Calculated properties

* La₂ScPd₄Si₃ (C222), As_Si (5-fold site), on 1 of 9 sublattice sites: r2SCAN meta-GGA density of electronic states g(E) within roughly 0.4 eV on either side of the Fermi level 0.582 states/eV per atom
* HfRh₆Ga (P4/mmm): TM density of electronic states g(E) within roughly 0.4 eV on either side of the Fermi level 0.857 states/eV per atom